Compound, Symmetry, System, lab value, Theory, Remark, Result
Tl2Na2PBr, P4mm, -, -, DFT-PBE, -, lowest Γ-point phonon frequency excluding acoustic modes (imaginary reported as negative) -58.16 cm⁻¹
orthorhombic LuAlZrO5, Amm2, under 6 GPa, -, MS2, -, reciprocal of the direction-averaged inverse hole effective mass 1.917 m_0
monoclinic InSc2AlN4, P2/m, -, -, DFT-PBEsol, -, cell volume per atom 11.0 A^3/atom
rhombohedral RhCo, R-3m, "biaxial ε∥ = +1.5%, (0001) plane", -, DFT-PBE, -, net magnetic moment μ 1.20 Bohr magnetons per atom
W4Mo3, Fmmm, -, -, vdW-DF-cx, doubtful: it includes the strain energy of another functional's geometry, E_f 0.00 eV atom⁻¹
cotunnite (PbCl2), Pnma, -1.6% uniaxial strain along [100], "unstrained PbCl2 (orthorhombic, Pnma): band gap 4.88 eV (298 K)", DFT-PBE, -, theoretical VBM–CBM gap 3.84 eV
trigonal Mg2Hg3Zn3S8, P3m1, -, -, PET-OMAD-S (machine-learned potential), -, E_f -0.71 eV atom⁻¹
monoclinic ordered Ge0.75Si0.25, C2/m, "biaxial ε∥ = +1.6%, (100) plane", -, DFT-PBEsol, -, maximum first-shell bond length around germanium 2.493 Å; perpendicular strain ε⊥ along the (100) normal -0.632 %
orthorhombic MoAg, Cmmm, uniaxially strained by +1.2% along [100], -, DFT-PBE, -, N(E) within ~0.2 eV of EF 0.695 states/eV per atom; mean magnitude of the group velocity on the Fermi surface 5.644 10⁵ m/s; elastic strain energy 0.346 meV per atom; σ_uniaxial (tensile > 0) 0.395 GPa
orthorhombic LaMoSb3, Pbcm, -, -, DFT (r2SCAN), doubtful: it includes the strain energy of another functional's geometry, E_f -0.57 eV atom⁻¹
orthorhombic ordered WGe0.5Si1.5, Cmmm, -, -, DFT-PBEsol, -, E_f -0.33 eV atom⁻¹
trigonal CdZnSSe, P3m1, "biaxial ε∥ = -2.25%, (0001) plane", -, PET-OMat-S (machine-learned potential), without LO-TO splitting, highest-frequency Γ mode without LO–TO splitting 263 cm⁻¹
W2MoS4Se2, -, "sheet, +1.5% biaxial strain in its plane", -, Stillinger-Weber (force field), -, elastic strain energy 5.812 meV per atom; avg. in-plane σ2D (tension > 0) 2.038 N/m
orthorhombic TiGeO4, Cmmm, "biaxial ε∥ = +2%, (100) plane", -, GW (G₀W₀@PBEsol), -, theoretical minimum direct band gap 2.617 eV
monoclinic ordered NiGe0.25Si0.75, Pm, -, -, DFT-PBE, -, E_f -0.44 eV atom⁻¹
hexagonal silicon(IV) oxide (SiO2), P6222, "+2% strain along [0001], no Poisson relaxation", "unstrained SiO2 (quartz, P3121): band gap 9.0 eV (approximate)", DFT-PBE, -, theoretical VBM–CBM gap 5.81 eV